D022 TiAl3 [I4/mmm] by r2SCAN, from the optical spectrum => ω_p,intra 4.41 eV
NaBiSe2 [C2/c] by r2SCAN => ε(0) 41.8
CoGe2Sm [Cmcm, no. 63], element: Co by r2SCAN, with a core hole => average Co 2p3/2 binding energy (core-hole method) 777.80 eV, site-to-site spread in Co 2p3/2 binding energy (max − min) 0.00 eV
BeMoSSe2 [P3m1, no. 156] by HSE06+D3 => net spin moment 0.00 μ_B/atom